Computed values

Crystal	Symmetry	Theory	E_f [eV/atom]
Nb5MoSn2	P-4m2	r2SCAN+D3(BJ)-ATM	-0.23